Formula  Symmetry  System  Functional  Result
TaAlCo₃Ni  R3m, #160  -  SOGGA  density of states within about 0.2 eV of the Fermi level 1.196 states/eV per atom; spin polarisation near the Fermi level -26.43 %; largest spin moment on one atom 0.507 μB
SrCa₃Mg₄  P4/mmm, #123  -  HISS  density of states within about 0.2 eV of the Fermi level 0.760 states/eV per atom
Ru₂IrO₆  P3̄m1, #164  +1.6% biaxial strain in the (0001) plane  HSE06 hybrid DFT  density of states within about 0.2 eV of the Fermi level 0.224 states/eV per atom
WP4  C2/c  -  rMS-RPBEl  density of states within about 0.2 eV of the Fermi level 0.090 states/eV per atom
Ti₄SnSiC₂  P6̄m2, #187  +1% uniaxial strain along [11-20]  v2-sregTM  density of states within about 0.2 eV of the Fermi level 0.408 states/eV per atom
Fe₇Co  R3̄m, #166  -  r2SCAN meta-GGA  density of states within about 0.2 eV of the Fermi level 0.602 states/eV per atom; spin polarisation near the Fermi level -56.88 %; largest spin moment on one atom 2.802 μB
W₂CoNi₄Cu  P4/mmm, #123  -  GGA-PBEsol  density of states within about 0.2 eV of the Fermi level 1.871 states/eV per atom
FeCo₃Pd₃  Imm2, #44  -  DFT-LDA  density of states within about 0.2 eV of the Fermi level 0.865 states/eV per atom; spin polarisation near the Fermi level -67.14 %; largest spin moment on one atom 2.830 μB
CuPtNi₂Al₂  Amm2, #38  -0.8% uniaxial strain along [001]  r2SCAN+rVV10  density of states within about 0.2 eV of the Fermi level 0.404 states/eV per atom; energy relative to the unstrained cell 0.319 meV/atom; uniaxial stress, positive in tension -1.098 GPa
Co₄PtNi  P6̄m2, #187  -  r2SCAN+rVV10  density of states within about 0.2 eV of the Fermi level 0.594 states/eV per atom; spin polarisation near the Fermi level -52.86 %; largest spin moment on one atom 1.958 μB
Pt₅Sn₂  P4/mmm, #123  -  HSE06 hybrid DFT  density of states within about 0.2 eV of the Fermi level 0.162 states/eV per atom
Ta₅Al  C2/m, #12  -  r2SCAN meta-GGA  density of states within about 0.2 eV of the Fermi level 0.731 states/eV per atom